Computed values

Calculations on NdLuO3 perovskite (cell and ions fully relaxed at 0 GPa, Pnma) with r2SCAN+rVV10 (remark: not checked against measurements) yield an avg. bond distance for Nd of 2.433 angstrom, a length of the shortest bond to any neodymium atom of 2.324 angstrom, a Nd effective coordination number of 5.7, a largest Nd displacement magnitude u_max from ideal positions of 0.35 angstrom, an avg. bond distance for Lu of 2.184 angstrom and a length of the shortest bond to any lutetium atom of 2.167 angstrom.
With r2SCAN+rVV10, we obtain for Nd-doped, O-deficient anatase TiO2 (2 Nd_Ti + 1 V_O in 16 f.u.) (minimum-energy configuration among those examined, symmetry P1, at zero applied stress) (remark: not checked against measurements) an avg. bond distance for Nd of 2.315 angstrom, a length of the shortest bond to any neodymium atom of 2.180 angstrom, a Nd effective coordination number of 5.7, a largest Nd displacement magnitude u_max from ideal positions of 0.15 angstrom, an avg. bond distance for Ti of 1.927 angstrom and a length of the shortest bond to any titanium atom of 1.741 angstrom.